Within ωB97M-V without VV10//ωB97X-D3(BJ), gaseous MnCp(CO)2(CNMe) (name: dicarbonyl(cyclopentadienyl)(methyl isocyanide)manganese) is found to have a permanent dipole moment (PDM) of 4.61 D.

Within ωB97X-D3(BJ), gaseous RuH2(PF3)4 is found to have an electric dipole magnitude of 0.09 D.

gaseous Si(N(CH3)2)(OH)3 was studied in ωB97X-D3(BJ), where its electric dipole magnitude equals 0.92 D.

gaseous MoH(NHSi(OSiH3)3)Cp2 was studied in ωB97X-D3(BJ), where its electric dipole magnitude equals 4.83 D.

Within PBE0-D3(BJ), gaseous CH2CHNCCH2 is found to have a static dipole moment of 1.12 D, a HOMO level of -6.89 eV, a calculated HOMO–LUMO energy gap of 5.84 eV, a zero-point vibrational energy of 203.4 kJ mol⁻¹ and a standard entropy S° at 298 K of 305 J/(mol K).

Within ωB97X-D3(BJ), gaseous Zr(CH3CH2O)Cl3 is found to have an electric dipole magnitude of 3.86 D.

gaseous La(thd)3(C7H10N2) (C7H10N2 has SMILES CN(C)c1ccncc1) (from the crystal with space group P21, 2 formula units per primitive cell, hypothetical packing copied from the Sm analogue) was studied in rev-vdW-DF2, where its magnitude of the molecular dipole equals 7.83 D, its mean distance between bonded lanthanum and oxygen atoms equals 2.428 Å and its mean distance between bonded lanthanum and nitrogen atoms equals 2.697 Å.

Within ωB97X-D3(BJ), gaseous V(SiH2ClO)Cl4 is found to have an electric dipole magnitude of 1.93 D.

gaseous Ni(C2H5)Cl was studied in ωB97X-D3(BJ), where its electric dipole magnitude equals 5.79 D.

gaseous Ru(MeCp)Cl was studied in ωB97X-D3(BJ), where its electric dipole magnitude equals 4.54 D.

Within ωB97X-D3(BJ), gaseous Ta(NH2)3Br2 is found to have an electric dipole magnitude of 1.35 D.

gaseous MnC15H38N4Si2, the monomer of Mn2(C9H20N3)2(hmds)2 (C9H20N3 has SMILES CCN(CC)C(=[N-])N(CC)CC) (from the crystal with space group P-1, 2 formula units per primitive cell) was studied in rev-vdW-DF2 (remark: the crystal's bond lengths may be wrong, to judge by measurements), where its magnitude of the molecular dipole equals 3.13 D.

Within ωB97X-D3(BJ), gaseous Nb(CH3)(CO)4 is found to have an electric dipole magnitude of 3.15 D.

Within ωB97X-D3(BJ), gaseous TaH3(CH3CH2O)Cp is found to have an electric dipole magnitude of 3.10 D.

Within ωB97X-D3(BJ), gaseous Hf(PH2)Cl3 is found to have an electric dipole magnitude of 0.41 D.

Within ωB97X-D3(BJ), gaseous Co(CH3)(CO)3 is found to have an electric dipole magnitude of 0.54 D.

gaseous Ti(NHSiH2NHSiH2N(CH3)2)(N(CH3)2)3 was studied in ωB97X-D3(BJ), where its electric dipole magnitude equals 1.39 D.

gaseous W(HCOO)(OH)Cl4 was studied in ωB97X-D3(BJ), where its electric dipole magnitude equals 3.33 D.

gaseous CrO2(NH2NH)Cl was studied in ωB97X-D3(BJ), where its electric dipole magnitude equals 6.26 D.

Within ωB97M-V without VV10//ωB97X-D3(BJ), gaseous Ge(NH2)(dmamp) (name: amido(1-dimethylamino-2-methyl-2-propoxo)germanium) is found to have a permanent dipole moment (PDM) of 3.44 D.